{"compound": "CoFe", "space_group": "R-3m", "method": "optB86b-vdW+SOC", "DOS near EF (about ±0.2 eV) [states/eV per atom]": 1.362, "largest atomic spin magnetic moment [μB]": 2.289, "maximum magnitude of the site-projected orbital moment [μB]": 0.080, "expt.": "CoFe (Pm-3m): ordered moment = 2.9 μB (for Fe)"}
{"compound": "CaAg₂GeS₄", "space_group": "I-42m", "system": "-1.5% uniaxial strain along [001], other dimensions held", "method": "PBEsol", "DOS near EF (about ±0.2 eV) [states/eV per atom]": 0.016, "energy difference ΔE with respect to the unstrained lattice [meV/atom]": 1.129, "σ_uniaxial (tensile > 0) [GPa]": -1.044}